r2SCAN gives the (001) face of KPdSn3 (I4mm, No. 107) (remark: on the first side of (001), C next to K and Pd, O to K, Pd and Sn) a dissociative adsorption barrier of gas-phase CO2 (r2SCAN) of 0.917 eV, an activation barrier Ea for CO2(ads) dissociation calculated with the r2SCAN functional of 1.50 eV and a transition-state energy ETS for dissociative adsorption of CO2 (r²SCAN) of 0.92 eV.